DFT results

crystal  space group  case  method  result
FePtNi  P-6m2, no. 187  -  PBEsol  DOS within ~0.4 eV of EF 0.892 states/eV per atom; spin polarization near the Fermi level -38.55 %; maximum spin magnetic moment on a single atom 2.813 Bohr magnetons; E_MCA (positive: easy axis, negative: easy plane) -1.587 meV/atom; Ku -20.40 MJ/m³; orbital magnetic moment μL of the most magnetic species 0.029 Bohr magnetons
V2MnAl  P42/mmc, no. 131  -  PET-OMat-S (machine-learned potential)  formation enthalpy -0.19 eV atom⁻¹
Ta2MoFe  P4/mmm, no. 123  -  r2SCAN  volume per atom 15.6 Å³/atom
B4SbAsP2  Pm, no. 6  m/n superlattice, m = 2, n = 2  HSE06  mass per unit volume 4.653 g/cm^3; mean nearest-neighbour distance 2.005 Å; lattice constant a 5.815 Å; b 3.340 Å; length of lattice vector c 11.10 Å; interaxial angle β in the conventional cell 90.07 °